Simulation summary

crystal & symmetry & case & functional & electron effective mass m* [m₀] \\
\hline
ordered Mg$_{0.25}$Cd$_{0.75}$S$_{0.5}$Se$_{0.5}$ & Amm2, orthorhombic & +2.4% biaxial strain in the (010) plane, other dimensions held & PBEsol & 0.11 \\